DFT results

Calculations on a neutral Mn-on-Sr antisite (site 3 of 3) in Sr3Mn2FeO9 (P3m1) (45-atom cell, from the pure elements) with HSE (remark: doubtful: it includes the strain energy of another functional's geometry) yield a formation energy E_f of 2.81 eV. With TASK, we obtain for Pb substituting for Ga (site 2 of 3) in ScIn2Ga3N6 (P3m1) (16.7% Pb) (remark: doubtful) a total spin magnetic moment of the cell of 0.020 μ_B and a largest on-site spin moment of 0.008 μ_B. Calculations on neutral Va_Cr in CrI3 (P-31m) (24-atom supercell, Cr-rich conditions) with HSE06+D3(BJ) (remark: doubtful: it includes the strain energy of another functional's geometry) yield a formation energy E_f of 5.55 eV. With r²SCAN, we obtain for Cu substituting for Ga in zinc-blende GaP (F-43m) (1 in 27) (remark: doubtful: the moment doesn't fit the electron count, so bands are partly filled on this k-mesh) a total spin magnetic moment of the cell of 1.25 μ_B and a largest on-site spin moment of 0.234 μ_B. Calculations on Mg substituting for In in InGa3P4 (Amm2) (1 in 4) with HSE (remark: doubtful: it includes the strain energy of another functional's geometry) yield a ΔE_sub of 0.63 eV. Calculations on a (1 0 0)-oriented surface of Ti5Si (Cmmm) (film 9.8 angstroms in thickness) with HSE yield a workfunction of 3.84 eV. With DFT-LDA, we obtain for neutral Va_S (site 2 of 4) in SnPt2S4Se2 (P3m1) (36-atom cell, μ_i = μ_i(pure element)) (remark: doubtful: it includes the strain energy of another functional's geometry) a formation energy E_f of 2.19 eV. With r²SCAN, we obtain for PtNi3 (Cmmm) an a of 5.129 Å, a unit-cell edge length b of 10.32 Å and a unit cell dimension c of 3.593 Å.